Calculated properties

formula  symmetry  system  functional  incompressibility [GPa]
Pb3O4  #14  -  DFT (LDA)  31
ZnAl2HfN4  #121  -  DFT-PBEsol  180
Ba2ZrO4  #139  at the lattice parameters of Ba2AlO4  DFT-r2SCAN  221
GeGaSbSe  #156  -  PET-OMat-S+D3(BJ) (machine-learned potential)  34